elementary step HCHO* → CH2* + O* on C2H5-covered Ru(0001) with 5.9 preadsorbed C2H5 per nm², surface cell area 1.02 nm²
functional: rev-vdW-DF2
C-O distance in the transition state (breaking bond): 1.94 Å
magnitude of the transition state's imaginary frequency (rigid slab): 503 cm-1
net Bader charge on the adsorbate in the transition state: -0.92 e
zero-point correction to the forward barrier: -0.08 eV